1. low-density a-InGaZnO<sub>4</sub> (ρ = 4.75 g/cm³), O atom (neighbours In at 2.08 Å (which has 4 O), In at 2.10 Å (5 O), In at 2.23 Å (5 O), In at 2.56 Å (6 O)), defect-free, quenched sample 1, 1 eV broadening, energy scale calibrated to ZnO's measured peak: LAK with a full core hole on r²SCAN geometries (remark: not checked against measurements; a learned potential made the glass) X-ray absorption cross-section σ at O K-edge peak 1 of 4 1.22 Mb, O K-edge XAS peak cross-section (peak 2 of 4) 0.54 Mb, O K-edge XANES peak cross-section (peak 3 of 4) 0.57 Mb, oxygen K-edge X-ray absorption cross section at peak 4 of 4 0.41 Mb